r2SCAN predicts that AcAs2Ru2 (I4/mmm, no. 139) has an enthalpy of formation of -0.84 eV atom⁻¹.

PBE predicts that Cs4S (P63/mmc, no. 194) has a mass per unit volume of 2.07 g/cm^3, an E_compound − E_competing phases of 39 meV atom⁻¹, a cohesive energy per atom of 1.76 eV atom⁻¹ and a D(E_F) of 0.24 per eV per atom.

r2SCAN+U predicts that CrNpO6Sr2 (I4/m, no. 87) has a magnetic moment of 0.00 μ_B/atom.

r2SCAN+U predicts that KMnO4Rb2 (Imm2, no. 44) has an enthalpy of formation of -1.74 eV atom⁻¹.

r2SCAN predicts that spinel Cu2GeO4 (I41/amd, no. 141) has an atomic volume of 10.8 Å3/atom.

PBE gives Cl3V (R-3, no. 148) an atomic volume of 28.3 Å3/atom.

r2SCAN gives As2NaSi2 (C2/m, no. 12) a mass per unit volume of 3.24 g/cm^3 and a cohesive energy per atom of 3.53 eV atom⁻¹.

PBE gives MnSb2 (I4/mcm) a mass per unit volume of 7.81 g/cm^3, an E_compound − E_competing phases of 82 meV atom⁻¹, a cohesive energy per atom of 3.02 eV atom⁻¹ and a D(E_F) of 0.51 per eV per atom.